DFT results

Task: estimate the PBE+D3(BJ) result for Pb incorporated on the Sb sublattice (site 3 of 5) in BiSb<sub>5</sub>Te<sub>6</sub> (No. 156) (1 out of 15).
Answer: lattice constant a 4.314 Å, c-axis length 23.48 Å, mean dopant–neighbour distance over the 6 closest atoms 3.175 Å and lattice volume change on a per-atom basis 0.408 %

Task: estimate the LDA result for a 2D sheet of Al<sub>5</sub>InTeSe<sub>3</sub>S<sub>2</sub> (remark: doubtful).
Answer: electron affinity 4.08 eV

Task: estimate the PBE result for a neutral Al monovacancy (site 1 of 5) in TaWAl<sub>10</sub> (No. 149) (vs. pure elements, 36 atoms/cell).
Answer: formation enthalpy 2.14 eV

Q: What does PW91 give for the (11-20) surface of InScZnO4 (R3m) (8.5 Å film) (remark: doubtful: it includes the strain energy of another functional's geometry)?
A: The surface energy is 1.13 J m-2.

Q: What does PET-OMat-S (machine-learned potential) give for β-Sn3N4 (P63/m)?
A: The C44 is 20.21 GPa, the Poisson's ratio (Hill) is 0.376, the hardness (Vickers, empirical estimate) is 4.481 GPa, the v<sub>L</sub> (polycrystal) is 5.113 km/s, the shear sound speed (polycrystalline) is 2.280 km/s and the Θ<sub>D</sub> (elastic) is 297.1 K.
In experiments on Sn3N4 (γ, spinel, Fd-3m), the Vickers hardness is 11 GPa.

Q: What does LDA give for HfZrTi2NbN5 (Imm2)?
A: The D(E) averaged from about 0.4 eV below to about 0.4 eV above E<sub>F</sub> is 0.416 states/eV per atom.

Q: What does PBEsol give for CoCu<sub>2</sub> (No. 12)?
A: The min. internuclear distance is 2.388 Å.

Q: What does optB88-vdW give for a 2D sheet of PbSe?
A: The electron affinity is 3.25 eV.

Task: estimate the r2SCAN result for Mg3Zn3S2Se3Te (Pm).
Answer: electron effective mass 0.19 m_e

Q: What does SevenNet-l3i5+D3(BJ) (machine-learned potential) give for Zr<sub>2</sub>GeSiO<sub>8</sub> (No. 82)?
A: The formation energy per atom is -2.84 eV per atom.

Task: estimate the LDA result for the (11-20) surface of BiInAsSb (R3m) (4.1 Å film).
Answer: D(E) averaged from about 0.2 eV below to about 0.2 eV above E<sub>F</sub> 0.374 states/eV per atom

Q: What does MACE-MPA-0 (machine-learned potential) give for Hf5ZrC3N3 (Cm)?
A: The volume is 12.2 Å³ per atom.

Q: What does PET-OMAD-S (machine-learned potential) give for a (11-20) slab of LiCuCl<sub>2</sub> (No. 156) (thickness t = 7.8 Å)?
A: The surface energy is 0.15 J m-2.

Task: estimate the PBEsol result for a (111) slab of TeS<sub>3</sub> (No. 229) (thickness t = 8.0 Å).
Answer: electron work function 5.66 eV

Q: What does r2SCAN give for the neutral B interstitial in rutile-type OsO<sub>2</sub> (24 atoms per supercell)?
A: The maximum atomic displacement in the host lattice is 0.352 Å.

Q: What does r2SCAN+rVV10 give for a neutral Pb vacancy (VPb) (site 3 of 4) in Pb4SSeTe2 (#25) (32-atom supercell, elemental reference states) (remark: doubtful: it includes the strain energy of another functional's geometry)?
A: The formation enthalpy is 2.59 eV.

Q: What does MACE-MPA-0 (machine-learned potential) give for a neutral As monovacancy in In<sub>2</sub>NAs (No. 115) (vs. pure elements, 32 atoms/cell)?
A: The formation enthalpy is 0.08 eV.

Task: estimate the HSE06@PBE result for neutral P on the As site in InGaPAs (No. 25) (32 atoms per supercell).
Answer: calculated widest DOS gap near the Fermi level E<sub>F</sub> 0.990 eV and calculated HOMO-LUMO gap 0.990 eV

Task: estimate the r2SCAN result for SnSi<sub>3</sub>C<sub>4</sub> (No. 8).
Answer: formation energy per atom 0.75 eV per atom

Q: What does PBE give for Au incorporated on the Zn sublattice in NaZnSb (No. 129) (1 out of 8)?
A: The D(E) averaged from about 0.4 eV below to about 0.4 eV above E<sub>F</sub> is 0.157 states/eV per atom.

Task: estimate the PBEsol result for a neutral C self-interstitial in GeSi<sub>4</sub>C (No. 156) (24 atoms per supercell).
Answer: D(E) averaged from about 0.4 eV below to about 0.4 eV above E<sub>F</sub> 0.216 states/eV per atom

Task: estimate the PET-OMat-S (machine-learned potential) result for a neutral Te monovacancy (site 1 of 3) in Sb<sub>4</sub>SeTe<sub>5</sub> (No. 2) (vs. pure elements, 30 atoms/cell) (remark: doubtful: it includes the strain energy of another functional's geometry).
Answer: formation enthalpy 1.13 eV

Task: estimate the PBE result for a (100) slab of Zr<sub>3</sub>Ti<sub>2</sub>N<sub>5</sub> (No. 12) (thickness t = 7.1 Å).
Answer: surface energy 1.71 J m-2

Task: estimate the HSE06@PBE result for Sn2SeS3 (R-3m) (remark: doubtful: the cells may differ in a second way, such as a distortion that only some of them made, so their differences needn't come from the stated change).
Answer: calculated electronic band gap 1.47 eV